Calculated properties

2×1-reconstructed silicon (001) surface passivated with hydrogen, reaction GeCl2(g) + H* → GeHCl2* (insertion in a surface bond) at a surface Ge atom next to Si, in-plane supercell area of 2.36 nm²; HSE06-D3(BJ)//r2SCAN+rVV10 with a ωB97M-V cluster correction (remark: not checked against measurements); activation energy E<sub>a</sub> measured from the adsorbed state 1.32 eV; energy of the transition state with respect to the infinitely separated reactants 0.71 eV; E<sub>a</sub>,rev 1.78 eV; largest energy rise from any state to any later state along the reaction coordinate 1.32 eV
bare silicon (001) wafer surface, 2×1 reconstructed, reaction AsH3(g) → AsH2* + H* (dissociative adsorption) at the two atoms of one dimer (bare Si and bare Si), A = 2.36 nm² per surface cell; rev-vdW-DF2//r2SCAN+rVV10 (remark: r2SCAN+rVV10 missed its lab check on barriers); E<sub>a</sub> from the adsorbed state 0.56 eV; TS energy vs. separated reactants -0.30 eV; E<sub>a</sub>,rev 1.99 eV
SiO<sub>2</sub> (amorphous, Si-CH<sub>3</sub> surface density 4.1/nm²), reaction BuSH → SBu* + H* (by S-H scission, opening one of the surface's Si-O bonds; BuSH = butanethiol), A = 1.45 nm² per cell; HSE06-D3(BJ)//r2SCAN+rVV10 (remark: r2SCAN+rVV10 missed its lab check on barriers; may include the release of crowding strain; one patch of a glass that a learned potential made; the slab may have a lower form); activation barrier relative to the adsorbed state 1.24 eV; apparent activation energy relative to the separated reactants 0.52 eV
a-Ta<sub>2</sub>O<sub>5</sub> with a surface OH coverage of 4.7 per nm², reaction Mo(cht)(CO)3 → Mo(cht)(CO)2* + CO (Mo(cht)(CO)3 = tricarbonyl(cycloheptatriene)molybdenum), A = 1.27 nm² per cell; r2SCAN+rVV10 (remark: this method missed its lab check on barriers; one patch of a glass that a learned potential made; other bonds change too; the slab has a lower form); activation barrier relative to the adsorbed state 1.55 eV; apparent activation energy relative to the separated reactants 0.14 eV
amorphous Al2O3 with 7.2 OH per nm², reaction O-H* + HfCp(OMe)3 → O-Hf(C5H5)(OMe)2* + MeOH (HfCp(OMe)3 = (cyclopentadienyl)trimethoxohafnium), 1.11 nm² cell; rev-vdW-DF2//r2SCAN+rVV10 (remark: r2SCAN+rVV10 missed its lab check on barriers; a lower path may exist; one patch of a glass that a learned potential made; the slab has a lower form); activation barrier relative to the adsorbed state 0.17 eV; apparent activation energy relative to the separated reactants -1.47 eV
amorphous Si3N4 with 4.3 NH2 and 4.3 NH per nm², carrying the product of N-H* + Ru(C6H6)(chd) → N-Ru(C6H6)(chd·H)*, reaction Ru(C6H6)(chd·H)* + H2 → RuH(C6H6)* + chd·H2, A = 1.16 nm² per cell; r2SCAN+rVV10 (remark: not checked against measurements; a lower path may exist; a spin crossing wasn't calculated; its edge-sharing tetrahedra may be unusually reactive; one patch of a glass that a learned potential made; the precursor's own reaction is doubtful; the slab has a lower form); activation barrier relative to the adsorbed state 0.41 eV; apparent activation energy relative to the separated reactants 0.29 eV
bare TiN(100), reaction Ru(PhEt)(Et-chd) → Ru(PhEt)* + Et-chd* (Ru(PhEt)(Et-chd) = (1-ethyl-1,4-cyclohexadiene)(ethylbenzene)ruthenium) at a full inhibitor layer of acetic acid (bound by AcOH → C2H3O2* + ½ H2; 5.6 per nm²), 1.78 nm² cell; optB88-vdW//r2SCAN+rVV10 (remark: not checked against measurements; a structure isn't fully relaxed; from a constrained structure, not a true saddle; its electronic state is in doubt); activation barrier relative to the adsorbed state 4.80 eV